DFT results

| Crystal | Space group | Functional | Effective mass of electrons [m_e] |
|---|---|---|---|
| Sr2Y2AgAuSe6 | Amm2 | r²SCAN+SOC | 0.84 |
| potassium sodium copper selenide KNaCu2Se2 | P-3m1 | DFT-r2SCAN | 0.11 |
| cadmium tin selenide Cd3SnSe4 | I-42m | DFT (LDA) | 0.28 |
| Cs2AuF | Cmcm | DFT-r2SCAN | 0.66 |
| Zn3BeS3Se | R3m | SOGGA | 0.25 |
| HgYOSe | C2 | DFT (LDA) | 0.84 |
| cesium cadmium tin chloride Cs2CdSnCl6 | Fm-3m | WC | 0.30 |
| SrZrBi2O8 | C2/m | DFT-HSE06 | 0.29 |